First-principles data

C₂₂H₁₆N₂O₂ (#2) by r²SCAN+rVV10 → electron effective mass along a direction 21° from [11̄0] 1.8 m0, electron effective mass along a direction 7° from [110] 2.7 m0, electron effective mass in a direction tilted 2 degrees from the perpendicular to the ab plane 20 m0
Y3AuAl2 (P4/mmm) by r2SCAN → plasma energy ħω_p 3.46 eV, vF,rms 4.31 ×10⁵ m/s, resistivity–mean free path product (ρλ) 19.6 ×10⁻¹⁶ Ω m², lowest Drude plasma frequency 3.35 eV, highest plasma frequency ωp in any direction 3.65 eV, ρ × λ (best axis) 15.9 ×10⁻¹⁶ Ω m²
Fe9Rh3B4 (Pm) by r2SCAN → plasma energy ħω_p 2.69 eV, vF,rms 2.40 ×10⁵ m/s, resistivity–mean free path product (ρλ) 20.9 ×10⁻¹⁶ Ω m², lowest Drude plasma frequency 2.51 eV, highest plasma frequency ωp in any direction 2.94 eV, ρ × λ (best axis) 18.7 ×10⁻¹⁶ Ω m²
Ti2AuC (Cmcm) by r2SCAN → mean atoms-in-molecules (AIM) charge on Ti 1.58 e, mean atoms-in-molecules (AIM) charge on Au -1.10 e, mean atoms-in-molecules (AIM) charge on C -2.05 e
Ba₂PtSn₃ (#25) by r2SCAN → C44 18.2 GPa, C55 20.6 GPa, C66 22.2 GPa
Mg₁₄ZnNiO₁₆ (#47) by r²SCAN+U → density of states effective mass for electrons 10 m0, conduction band effective density of states Nc at 300 K 8.3e+20 cm^-3, energy of the next same-spin conduction band above the lowest conduction band 0.01 eV, mh 1.9 m0, m*_DOS,h 3.4 m0, NV (300 K) 1.5e+20 cm^-3
Mn₂FeO₄ (#12) by HSE06 → computed spin-resolved band gap (one channel) 4.96 eV
V₃Pd (#65) by r2SCAN → NN V–V separation 2.53 Å, shortest V–Pd bond length 2.64 Å
VSe (P63/mmc) by r2SCAN → me* in the ab plane 6.8 m0, electron mass parallel to the c-axis 0.61 m0
ZrNiPtZn (#119) by r2SCAN → compression modulus 167 GPa
YScMg₂Ag₄ (#166) by r2SCAN → shortest Sc–Ag bond length 2.85 Å, shortest Mg–Ag bond length 2.87 Å, shortest Y–Ag bond length 3.00 Å
Sr₂NiAu (#38) by r2SCAN → shortest Ni–Au bond length 2.58 Å, shortest Sr–Ni bond length 3.13 Å, shortest Sr–Au bond length 3.19 Å
Ba₄CePd₃O₁₂ (#12) by r²SCAN shifted to the HSE06 gap → RI (long-wavelength limit) 2.34, electronic part of the relative permittivity (εel) 5.48, n(589 nm) 2.46, zero-frequency electronic birefringence Δn(0) 0.147, birefringence Δn at 589 nm 0.172, Abbe value 14
YPSe4 (P21/c) by r²SCAN+rVV10 shifted to the HSE06 gap → RI (long-wavelength limit) 2.52, electronic part of the relative permittivity (εel) 6.35, n(589 nm) 2.73, zero-frequency electronic birefringence Δn(0) 0.176, birefringence Δn at 589 nm 0.251, direct optical absorption onset E_onset at 1 μm⁻¹ 2.50 eV
Cs2KCeBr6 (Fm-3m) by r²SCAN+U → formation energy -2.13 eV atom⁻¹
RbBe₂CrF₈ (#148) by r²SCAN+U → energy above the convex hull 6 meV/atom, density 3.17 g/cc
Ba3Bi2O8 (R-3m) by r2SCAN → density of states effective mass for electrons 0.39 m0, conduction band effective density of states Nc at 300 K 6.1e+18 cm^-3, energy separation to the next conduction band 0.48 eV, mh 1.6 m0, m*_DOS,h 2.2 m0, NV (300 K) 8.4e+19 cm^-3
Rb5SmO4 (Pmmn) by r²SCAN+rVV10 → electron mass parallel to the a-axis 0.45 m0, electron mass parallel to the b-axis 0.46 m0, electron mass parallel to the c-axis 0.49 m0
Li₂AgScI₆ (#146) by r²SCAN + SOC → r2SCAN gap with SOC 2.10 eV
Na₃PaU₂S₆ (#12) by r2SCAN → S 3p PDOS per atom integrated over occupied states 4.6, centre of gravity of the occupied S 3p states with respect to the Fermi energy -4.22 eV
GdOS (#64) by r2SCAN → formation energy -2.83 eV atom⁻¹
PdAsO₄ (#30) by r2SCAN → energy above the convex hull 105 meV/atom, cohesive energy 3.88 eV atom⁻¹, density 6.74 g/cc
PtVTe₄ (#12) by r²SCAN+rVV10 → Pt 5d PDOS per atom integrated over occupied states 8.9, centre of gravity of the occupied Pt 5d states with respect to the Fermi energy -4.02 eV, V 3d PDOS per atom integrated over occupied states 3.8, centre of gravity of the occupied V 3d states with respect to the Fermi energy -1.49 eV, Te 5s PDOS per atom integrated over occupied states 1.9, centre of gravity of the occupied Te 5s states with respect to the Fermi energy -11.31 eV
Bi₂Te₂S (#11) by r²SCAN+rVV10 → C44 15.1 GPa, C55 10.4 GPa, C66 12.2 GPa, C15 -3.0 GPa, C25 -2.1 GPa, C35 1.1 GPa
CeGdPd₂P₂ (#164) by r2SCAN → mean atomic volume 19.8 A^3/atom
La₂Ag₂Sn₃ (#63) by r2SCAN → L* (CIELAB colour) 77, CIELAB a* 1, b* value -1, C*ab 2
Sc₂ZrAg₆ (#12) by r2SCAN → absorption cross section per particle volume (C_abs/V) for a small sphere immersed in water, 400 to 700 nm 20 μm²/μm³, absorption cross section per particle volume (C_abs/V) for a small sphere immersed in water, 700 to 1350 nm 5.8 μm²/μm³
ScRh₅ (#65) by r2SCAN → electric field gradient Vzz at Sc -0.68 ×10²¹ V/m², (Vxx − Vyy)/Vzz at the Sc site 0.88, modulus of the scandium nuclear quadrupole coupling e²Qq/h 3.62 MHz, highest pure quadrupole resonance frequency of scandium 0.712 MHz
Cu₃SiS₄ (#31) by r2SCAN → mean atomic volume 17.4 A^3/atom
La₆CoCu₂ (#14) by r2SCAN → mean atomic volume 29.9 A^3/atom
Mg₂Ir₅AlB₂ (#127) by r2SCAN → mean atoms-in-molecules (AIM) charge on Mg 1.66 e, mean atoms-in-molecules (AIM) charge on Ir -1.16 e, mean atoms-in-molecules (AIM) charge on Al 2.19 e, mean atoms-in-molecules (AIM) charge on B 0.15 e
C₄H₅N₃ (#36) by r²SCAN+rVV10 → C 2p PDOS per atom integrated over occupied states 2.7, C 2p-band center vs. VBM (occupied states) -4.96 eV, H 1s PDOS per atom integrated over occupied states 0.6, H 1s-band center vs. VBM (occupied states) -5.32 eV, N 2p PDOS per atom integrated over occupied states 3.6, N 2p-band center vs. VBM (occupied states) -3.00 eV